First-principles data

At the r2SCAN level, Cu4 Fe3 La1 O12 (Im$\bar{3}$) shows a magnetic moment of 0.4 μB/atom.
According to r2SCAN+rVV10, I1 La2 O2 (P4/nmm) has a magnetic moment of 0.0 μB/atom.
According to r2SCAN, Cu1 Ni2 O6 Te1 (P1) (remark: the magnetic order is undecided) has a magnetic moment of 0.0 μB/atom.
At the r2SCAN+U level, Sr3TiTcO7 (I4mm) shows a magnetic moment of 0.0 μB/atom.
At the HSE06 level, Be3 Cl2 O8 S2 (Fdd2) shows a magnetic moment of 0.0 μB/atom.
According to r2SCAN, F6 Na1 Pa1 (Fm$\bar{3}$m) has a magnetic moment of 0.0 μB/atom.
At the r2SCAN level, Ba4 Bi3 (I$\bar{4}$3d) shows a magnetic moment of 0.0 μB/atom.
According to r2SCAN+rVV10, Mn3Cu4Be2Bi (P4/nmm) has a magnetic moment of 0.3 μB/atom.